Calculated properties

Compound, Symmetry, Functional, DOS(E_F) [per eV per atom]
orthorhombic Y3GaC, Imma, DFT (r2SCAN), 0.068
HfMnRh2, Fm-3m, DFT (r2SCAN), 0.26
V2Cr4Ge3C3, C2/c, DFT (r2SCAN), 0.74
tetragonal HfTe, P4/nmm, r2SCAN+rVV10, 0.56